Q: What does ωB97X-D3(BJ) give for gaseous ZnMePh⁺ (doublet, cation of: methyl(phenyl)zinc)?
A: The zero-point energy is 3.394 eV.

Task: estimate the ωB97X-D3(BJ) result for the gas-phase reaction Hf(CH3O)(MeCp)2(CH3) + HOSiH2OSiH2OH → Hf(OSiH2OSiH2OH)(MeCp)2(CH3) + CH3OH (second reactant: a molecular model of a pair of neighbouring silanols; surface modeled: silica).
Answer: entropy of the singlet transition state relative to the separated reactants at 298 K and 1 bar -245.3 J/(mol K) and zero-point energy correction to the activation enthalpy from separated reactants (singlet pathway) 4.6 kJ/mol

Task: estimate the HSE06 ΔSCF on r²SCAN+rVV10 geometries result for an In atom (in C2H6In; bonded to 2 C, and to O of the surface) of reacted InMe3 (split into C2H6In (on O) and CH3 (on Si)) on dried a-SiO2 with strained, exposed Si atoms and 1.4 free OH groups per nm² (adsorbed at an areal density of 0.69/nm²) (remark: its lab check passed, but had no case like this; one small patch, and a learned potential made the glass; the surface is metastable, as it has a lower form; its calibration, in a metal, may not carry over; other products may be lower).
Answer: EB(In 3d5/2) (adsorbate-free surface E_vac = 0, calibrated to one experimental line) 451.10 eV

Q: What does DFT-r2SCAN give for interstitial O at the coincidence interface of C54 TiSi2(001) with Ta-terminated WC-type TaN(0001) (most stable interstitial site, one solute atom per 1.38 nm², matched at 7:19 surface cells, rotated by 4.2°, TaN strained by -1.2% and -1.8%, with a the shortest axis and c the longest) (remark: not checked against measurements; an idealized interface, with no sites tried inside the TaN; the host has moments that may be an artifact)?
A: The energy of the segregated solute minus that of the solute at an interstitial site in bulk TiSi2 is -2.44 eV.

Q: What does ωB97M-V//ωB97X-D3(BJ) give for gaseous Ti(OH)4 (name: tetrahydroxotitanium)?
A: The O(2p) character of the hole left by vertical ionisation is 97 % and the √⟨r²⟩ of the orbital emptied upon vertical ionization is 1.7 Å.

Q: What does B2GP-PLYP-D3(BJ)//ωB97X-D3(BJ) give for the gas-phase dissociative electron attachment e⁻ + AlH2(OEt) → AlH(OEt) + H⁻ (remark: not checked against measurements)?
A: The 0 K thermochemical threshold energy is 3.00 eV.

Task: estimate the LAK on r²SCAN geometries result for an In atom (neighbours O at 2.09, 2.11, 2.15, 2.15 and 2.31 Å; nearest metal In at 3.09 Å; 2.41 Å from the defect) at an O vacancy (charge +1; the missing O was bonded to 3 In; nearest metals In at 2.3 Å, In at 2.4 Å, In at 2.8 Å, In at 3.0 Å and In at 3.2 Å) in amorphous In-Zn oxide (In:Zn = 5:1) (remark: not checked against measurements; a learned potential made the glass; it may ionize in a larger cell; the isotropic part lacks core polarization; this form is never the stable one in HSE06).
Answer: ¹¹⁵In isotropic hyperfine coupling constant 180 MHz, smallest-magnitude eigenvalue of the In-115 hyperfine matrix 169 MHz, A_mid(¹¹⁵In) (hyperfine principal value of intermediate magnitude) 170 MHz and ¹¹⁵In hyperfine coupling tensor principal component (largest in magnitude) 201 MHz

Q: What does DFT-r2SCAN give for titanium at the coincidence-lattice interface between Ru(0001) and the Si-terminated (111) face of cubic 3C-SiC (solute coverage 1 atom per 0.76 nm², 4:3 coincidence cell, 30° rotation, SiC strained 1.4% and 1.4%) (remark: this method missed its lab check; an idealized interface, with no sites tried inside the SiC; a lower, rearranged form on a fracture surface isn't counted)?
A: The Rice-Wang strengthening energy per solute atom (positive = strengthening, negative = embrittling), solute remaining on the Ru surface is 0.50 eV and the change in work of separation per unit area (solute on the Ru fracture surface) is 0.11 J m⁻².

Q: What does DFT-r2SCAN give for an O atom (bonded to 3 Ga at 1.87 to 1.90 Å) in amorphous In-Ga-Zn-O (In:Ga:Zn = 2:2:1) (defect-free quenched configuration #2) (remark: such values missed their lab check; a learned potential made the glass)?
A: The C_Q(¹⁷O) is 5.78 MHz and the EFG asymmetry parameter η is 0.35.

Task: estimate the harmonic transition-state theory on optB88-vdW//rev-vdW-DF2 result for the reaction Rh(Me-amd)(CO)2* → Rh(CH3NC(CH2)NCH3)(CO)2* + H* on Si-terminated MnP-type RhSi(011) (axes b < a < c) (Me-amd: N,N'-dimethylacetamidinate) (remark: the same calculation in rev-vdW-DF2 missed its lab check on barriers).
Answer: log10(kf/s⁻¹) at 200 °C 0.8, log10(kf/s⁻¹) at 300 °C 2.6, log10(kf/s⁻¹) at 400 °C 4.0, log10 of the reverse rate constant in s⁻¹ at 300 °C, per site at unit coverages 3.7 and log10 of the reactive sticking probability at 300 °C 0.0

Task: estimate the RPBE on r²SCAN geometries result for vacancy-mediated migration of nickel in AlTiN2 (space group I4_1/amd) (atomically ordered alloy, impurity substituting for nitrogen and paired with a vacant nitrogen site) (remark: not checked against measurements; activation energies built on it missed their lab check).
Answer: Em (3D) 3.20 eV and energy of the highest solute–vacancy exchange transition state above the lowest-energy solute–vacancy pair 1.17 eV

Q: What does DD-PBE0 give for an O vacancy in amorphous In-Ga-Zn oxide (In:Ga:Zn = 2:1:2) (161-atom sample no. 4) (remark: a learned potential made the glass; not checked against measurements; corrected for the glass's own relaxation)?
A: The energy of the conduction band minimum relative to the (+2/0) transition level, between each charge state's most favourable site is 0.11 eV.

Task: estimate the DFT-HSE06 result for an iridium-for-silicon substitution in 4H-SiC (space group P6_3mc) (charge-state-specific ground-state geometry) (remark: not checked against measurements).
Answer: relaxation volume of the defect with charge 0 5.9 Å^3, dE_f/dε for biaxial strain in the (001) plane, tension positive, q = 0 -96 meV/% and strain derivative of the defect formation energy under uniaxial tension along [100], charge state 0 -38 meV/%

Task: estimate the CCSD(T)//PBE0-D3(BJ) result for the gas-phase reaction Ca(Me-amd)2 → Ca(Me-amd) + Me-amd (Me-amd: N,N'-dimethylacetamidinato) (remark: not checked against measurements; the program warned about an electronic state).
Answer: DH_298 (bond dissociation enthalpy) 444.2 kJ/mol

Task: estimate the ωB97M-V without VV10//ωB97X-D3(BJ) result for gaseous TeHCl (name: chlorohydridotellurium) (remark: not checked against measurements).
Answer: static isotropic electronic polarizability α_iso 8.23 Å^3

Task: estimate the r²SCAN-D4//ωB97X-D3(BJ) result for the gas-phase dissociation FeO → Fe + O (remark: not checked against measurements).
Answer: BDE(0 K) 4.94 eV

Task: estimate the harmonic transition-state theory on RPBE//rev-vdW-DF2 result for the reaction Ti(CH3CH(CH3)O)3N* → Ti(CH3CH(CH3)O)3* + N* on N/Ti-terminated TiN(100) (remark: the saddle has no imaginary mode on a rigid slab).
Answer: log10(kf/s⁻¹) at 200 °C -9.6, log10(kf/s⁻¹) at 300 °C -5.6 and log10(kf/s⁻¹) at 400 °C -2.8

Q: What does harmonic transition-state theory on r²SCAN+rVV10//rev-vdW-DF2 give for WBr5* + Zn* → WBr4* + ZnBr* on W(110) (remark: the same calculation in rev-vdW-DF2 missed its lab check on barriers; only an estimate, as no saddle converged)?
A: The log10 k_fwd (s⁻¹ per site, unit coverages) at 200 °C is 9.1, the log10 k_fwd (s⁻¹ per site, unit coverages) at 300 °C is 9.7, the log10 k_fwd (s⁻¹ per site, unit coverages) at 400 °C is 10.1 and the log10 of the reverse rate constant in s⁻¹ at 300 °C, per site at unit coverages is 3.6.

Q: What does HSE06 ΔSCF on r²SCAN geometries give for an In atom (with a share of the trapped electrons; neighbours O at 2.18, 2.19, 2.20 and 2.22 Å; nearest metal In at 2.85 Å; 2.13 Å from the defect) at an O vacancy holding one H (charge -1; as H on metal; the missing O was bonded to 2 In and 1 Ga; nearest metals In at 1.9 Å, Ga at 1.9 Å, In at 2.1 Å, Zn at 3.9 Å and Zn at 3.9 Å) in reduced-density amorphous InGaZnO4 (ρ = 5.53 g cm⁻³) (remark: not checked against measurements; a learned potential made the glass; metals trap two of the electrons, and in HSE06 such forms are almost never as stable as charge +1; without the cell's charged background, about 0.2 eV higher per unit of positive charge)?
A: The In 3d core-level binding energy shift relative to the In average in the defect-free film is -0.48 eV.

Task: estimate the r²SCAN ΔSCF result for an In atom (with a share of the trapped electrons; neighbours O at 2.14, 2.18, 2.22, 2.23 and 2.40 Å; nearest metal Ga at 3.06 Å; 1.94 Å from the defect) at an O vacancy (charge 0; the missing O was bonded to 2 In, 1 Ga and 1 Zn; nearest metals Ga at 1.5 Å, In at 1.9 Å, Zn at 2.0 Å, In at 2.6 Å and Ga at 3.0 Å) in amorphous In-Ga-Zn-O (In:Ga:Zn = 3:1:2) (remark: not checked against measurements; a learned potential made the glass).
Answer: In 3d core-level binding energy shift relative to the In average in the defect-free film -0.48 eV

Q: What does transition-state theory on rev-vdW-DF2//r²SCAN+rVV10 give for the reaction MoO2Cl2 → MoO2Cl* + Cl* on pristine Pt(111) (cell footprint 1.07 nm², gas pressure set to 10 Pa) (remark: this method missed its lab check on sticking probabilities; a higher saddle may lie on the way; a lower path may exist; its electronic state is in doubt)?
A: The common logarithm of the rate coefficient for the reverse process (per second) at 250 °C is 10.4.

Q: What does RPBE//rev-vdW-DF2 give for cyclo[CH2CH2CH2CH2CH2CH]* → cyclo[CH2CH2CH2CH2CHCH]* + H* on Si-terminated tetragonal WSi2(112)?
A: The activation energy from the adsorbed reactant is 1.79 eV.

Task: estimate the rev-vdW-DF2 result for Ni(PF3)(ads) on NiAl(110) with Al/Ni termination.
Answer: minimum Ni-Ni bond length between adsorbate and surface 2.30 Å, minimum bond length from adsorbed-species nickel to surface aluminum 2.50 Å, Ni–P bond length in the adsorbate 2.06 Å and longest F–P bond in the adsorbed species 1.59 Å

Task: estimate the HSE06-D3(BJ)//r²SCAN+rVV10 result for the reaction Hf(NMe2)4 → Hf(NMe2)3* + NMe2* (with further changes of bonds; Hf(NMe2)4 = tetrakis(dimethylamido)hafnium) on OH-terminated wurtzite ZnO(0001) with a bridging hydroxyl density of 5.6 nm⁻² (cell footprint 1.08 nm²) (remark: r2SCAN+rVV10 missed its lab check on barriers; crowded by its periodic images; includes a rearrangement of the surface; the polar slab has an unscreened field; the saddle may be that of another motion).
Answer: activation barrier relative to the adsorbed state 0.43 eV

Task: estimate the r²SCAN+rVV10 with PBEsol's Born charges and ε∞ result for perovskite-type CaHfO3 ((110)-oriented film under -2% biaxial strain, Pnma phase, pseudocubic axes with a ≤ b, single domain, constant strain, T = 0 K) (remark: not checked against measurements).
Answer: minimum eigenvalue of the total (electronic + ionic) dielectric tensor 22.3, middle eigenvalue of ε_static 23.5 and static relative permittivity εr (maximum principal value) 26.3

Q: What does rev-vdW-DF2 give for H2 adsorbed on Rh(111) precovered with 1.3 (Cp) per nm² (1.57 nm² cell) (remark: this method missed its lab check on clean surfaces; it may split as it lands)?
A: The adsorption energy E_ads (negative = bound) is -0.40 eV.

Task: estimate the r²SCAN+rVV10//rev-vdW-DF2 result for *SiBrI → *SiI + *Br on NbSi2(10-12) (Si-terminated) (remark: the same calculation in rev-vdW-DF2 missed its lab check).
Answer: activation energy from the adsorbed reactant 0.18 eV

Q: What does rev-vdW-DF2 give for the reaction Co(iPr-amd)2* + H* → Co(iPr-amd)* + HiPr-amd* on Al/Co-terminated CoAl(110) (HiPr-amd: N,N'-diisopropylacetamidine, iPr-amd: N,N'-diisopropylacetamidinate)?
A: The stretched Co-N bond length in the TS geometry (bond breaking) is 3.58 Å, the N···H distance in the TS geometry (bond making) is 1.31 Å, the ν_imag of the transition state (magnitude, slab frozen) is 1323 cm⁻¹, the Q_ads^TS (Bader, net) is -1.63 e and the zero-point energy correction to the forward activation energy is -0.05 eV.

Q: What does r²SCAN-D4/SMD//B3LYP-D4 give for the Ta–N bond-breaking step in wet etching of surface-oxidized tantalum nitride by aqueous HF with H3O⁺ (TaO(OH)2-NHTaO(OH)2 cluster) (via initial addition of the incoming ligand to the metal, 1 M etchant as a preformed complex, 3 added explicit waters) (remark: this method missed its lab check; the change with temperature is unreliable; the metal has fewer neighbors than in many solids, so may react far more easily than its film; the metal may hold too few waters; ωB97M-V's barriers on metals are below measured ones; forms with a further bridge, which can be much lower, were left out)?
A: The log₁₀(k_TST/s⁻¹) per bond (80 °C, [preassociated etchant] = 1 M) is 5.2.

Q: What does r²SCAN+rVV10 give for polar orthorhombic (Pca21) Hf0.5Zr0.5O2 ((111) film at +2% biaxial strain, one quasi-random Hf16Zr16O64 cell, uniform polarization reversal through the tetragonal structure) (remark: not checked against measurements)?
A: The ferroelectric switching barrier is 47.2 meV per formula unit, the ½ΔP on switching, c-axis component is 48.2 μC/cm2 and the out-of-plane component of the spontaneous polarization (Ps) is 27.5 μC/cm2.

Task: estimate the DFT-HSE06 result for a molybdenum-for-gallium substitution in zinc-blende GaP (defect charge of -1) (remark: from a small supercell, whose images affect the defect strongly).
Answer: isotropic on-site force constant of Mo 19.6 eV/Å²

Task: estimate the a mean-field microkinetic model on optB88-vdW//rev-vdW-DF2 (worse than guessing on published processes) result for thermal ALD of Ru on Ru(0001) from RuH2(PF3)4, then H2 (doses: 10 Pa for 2 s then 100 Pa for 10 s, with 5 s purges) (remark: this model missed its lab check; unlimited, CVD-like growth from an endless supply of gas).
Answer: net Ru loading per cycle at T = 100 °C 0.25 atoms/nm², net Ru loading per cycle at T = 300 °C 0.37 atoms/nm² and net Ru loading per cycle at T = 400 °C 0.60 atoms/nm²